First-principles data

Within r²SCAN + T-matrix and Boltzmann transport, Si(P) in cubic boron phosphide (defect charge -1, concentration 1e20 cm⁻³, carrier-phonon scattering not included) (remark: this method missed its lab check on dopants that give free carriers; the change in the bonds probably reaches beyond the atoms calculated) is found to have a LTC at 300 K with the defect modelled solely by its mass difference ΔM of 466 W/m-K and a κ_L (300 K, defect IFC perturbation only) of 436 W/m-K.

An O atom (neighbours Zn at 1.94 Å (which has 4 O), Zn at 1.98 Å (4 O), Zn at 2.01 Å (4 O), In at 2.28 Å (6 O)) in amorphous phase of In-Ga-Zn-O with 5:1:3 cation stoichiometry (defect-free quenched model 2 in its rearranged, lower-energy state, convolved with a 1 eV broadening function, energy axis calibrated on the observed ZnO peak) was studied in r²SCAN with half a core hole (remark: not checked against measurements; a learned potential made the glass), where its O K-edge XAS peak cross-section (1st of 3 peaks) equals 0.93 Mb, its O K-edge XAS peak cross-section (peak 2 of 3) equals 1.14 Mb and its O K-edge XANES intensity at the top of peak 3 of 3 (as a cross section) equals 0.67 Mb.

a free-standing (101) film of 5 cation layers cut from tetragonal (P42/nmc) HfO2 (indexed on a 3.6 × 3.6 × 5.2 Å cell, 1×2 cell, bare) was studied in r²SCAN+rVV10 (remark: not checked against measurements; it may have no barrier to the lower form; only metastable; the k-mesh can miss a band edge), where its EA (bulk band edge, mean of both faces) equals 2.43 eV.

Within RPBE, regular homopolar Ge-Ge bond near the GeO₂/Ge(001) interface (1.1 Å into the Ge from interface 1, total charge 0, reaction: Ge-Ge + H2 → Ge-H + H-Ge) (remark: one path at one site in one model; not checked against measurements) is found to have a reverse energy barrier of 1.41 eV.

Within scalar-relativistic r²SCAN, a single gas-phase pair of neutral Ge and Mo atoms (lowest state identified, negative values mean the molybdenum end is negative) is found to have a μ at 0.7 Å separation of 4.09 D, a μ at 0.8 Å separation of 4.27 D, a μ at 0.9 Å separation of 4.07 D, a μ at 1 Å separation of 3.65 D, a μ at 1.1 Å separation of 3.19 D and a μ at 1.2 Å separation of 1.28 D.

Within r²SCAN+SOC, Rh₅Mg₂GeB₂ (P4/mbm, #127) (r²SCAN geometry) is found to have a ρ₀λ product along a (constant mean free path approximation) of 36.9 ×10⁻¹⁶ Ω m², a resistivity–mean free path product for transport along c, constant-λ approximation of 22.3 ×10⁻¹⁶ Ω m² and a resistivity scaling figure of merit ρλ (constant-λ approximation, from orientation-averaged σ) of 30.3 ×10⁻¹⁶ Ω m².

the gas-phase reaction MgCpI → MgCp + I was studied in PBE0-D3(BJ), where its Mg-I bond length to the leaving ligand in the reactant equals 2.549 Å, its total Wiberg-Mayer bond index to the leaving ligand equals 0.54, its relaxed force constant of the dissociating bond equals 133 N/m, its net Bader charge on the leaving group in the reactant equals -0.82 e and its electronic dissociation energy to frozen fragments equals 372 kJ/mol.

Within HSE06//r²SCAN+rVV10, initially bare wurtzite ZnO(10-10), after adsorbing 3.0 HCl per nm² (1.34 nm² cell) is found to have a vacuum level shift relative to the unmodified surface, referenced to the electrostatic potential deep in the slab of 0.82 eV.

clean NiAl(110) with adsorbed HI (molecular adsorption, coverage 1.08 nm⁻²) was studied in rev-vdW-DF2 (remark: the same calculation in r2SCAN+rVV10 missed its lab check; at best metastable, as a reacted form is lower in r2SCAN+rVV10), where its electronic adsorption energy ΔE_ads, exothermic negative equals -0.36 eV.

the aqueous cleavage of the Si-O bond of Si(OCH3)2(CH=CH2)-OCH3 by OH⁻ (3 additional explicit water molecules, 1 M etchant, associative mechanism) was studied in LC-ωPBE-D3(BJ)/SMD//B3LYP-D4 (remark: this method missed its lab check; the change with temperature is unreliable), where its log10 k (Eyring, per bond, k in s⁻¹, 80 °C, 1 M etchant) equals -0.2.

gaseous MoOFCl (name: chlorofluorooxomolybdenum) was studied in B2GP-PLYP-D3(BJ)//ωB97X-D3(BJ) (remark: the singlet is spin-contaminated, so the true gap is probably about twice this), where its relative electronic energy of the singlet (triplet = 0) equals 0.26 eV.

The etch step *AlF2 + HCl(g) → *AlF2-Cl + H (on 1 O) (HCl splitting its H-Cl bond) on amorphous Al2O3 with 7.2 F per nm² (at a site with one Al that starts bonded to F at 1.65, F at 1.72, O at 1.79 and O at 1.82 Å, 1.11 nm² cell) was studied in r²SCAN+rVV10 (remark: one patch of a glass that a learned potential made; one site of one small amorphous model; the surface is metastable, as it has a lower form), where its highest occupied orbital energy of the initial slab on the absolute vacuum scale equals -8.39 eV, its slab conduction band minimum (CBM) including surface states, relative to vacuum, before reaction equals -3.91 eV and its change in surface-normal dipole per cell at the TS vs. the pre-reaction surface (outward positive) equals -0.06 e Å.

Si₂H₆* dissociation to SiH₃SiH₂* + H* on N(CH₃)₂/Mo(110) with 2.7 N(CH₃)₂ species/nm² (surface cell area 1.12 nm²) was studied in optB88-vdW//rev-vdW-DF2 (remark: the same calculation in rev-vdW-DF2 missed its lab check on clean surfaces' barriers; no saddle was found on the path; a reactant or product has no intact minimum; further bonds break past the saddle), where its E_max of the proposed path vs. gas-phase reactant equals -0.33 eV.

Within RPBE//rev-vdW-DF2, CH₃CNHC(ads) → CH₃CNC(ads) + H(ads) on the Ru(101̄5) surface (remark: not checked against measurements) is found to have a Δ_rE for separately adsorbed species of -0.07 eV.

the dissociation of AlH(N(CH₃)₃)* into Al(N(CH₃)₃)* and H* on Al/Rh-terminated RhAl(110) was studied in harmonic transition-state theory on RPBE//rev-vdW-DF2, where its log10(k_f/s⁻¹) at 200 °C equals 13.0, its log10(k_f/s⁻¹) at 300 °C equals 13.1, its log10(k_f/s⁻¹) at 400 °C equals 13.1 and its lg(k_rev/s⁻¹) at 300 °C, site-normalised, unit coverages equals 10.9.

Within optB86b-vdW on r²SCAN geometries, germanium diffusing by the vacancy mechanism in TiSi₂ (titanium disilicide) (Fddd, #70) (Si-substitutional, in a pair with V_Si, axes chosen so that c > b > a, rich limits at Δμ_i = 0 or zero vacancy formation energy, whichever is reached first, without other compounds) (remark: the same calculation in r2SCAN missed its lab check; diffusion in real samples may be far faster) is found to have a Q with thermal equilibrium vacancies (Ti-rich limit) of 2.10 eV and a Q with thermal equilibrium vacancies (Si-rich limit) of 2.93 eV.